{"formula": "copper tin phosphide (Cu4SnP10)", "sg": "R3m, No. 160", "case": "(01-12) surface, top layer a half layer of CuP2, then Cu2P2", "xc": "DFT-r2SCAN", "work function [eV]": 5.17}
{"formula": "(111) full-Heusler Ni2HfSn surface", "case": "top layer a half layer of Sn, then Ni", "xc": "DFT-r2SCAN", "work function [eV]": 4.72}